We ran PBEsol on diffusion of interstitial Ni along the Σ3(111)[1-10] symmetric tilt grain boundary of NiAl with the CsCl structure (remark: not checked against measurements) and found that its defect segregation energy with respect to bulk NiAl (negative = bound) is -3.53 eV.